Compound; Space group; Theory; Largest on-site spin moment [μ_B]
AgAuCoO2; C2/c; r²SCAN; 2.610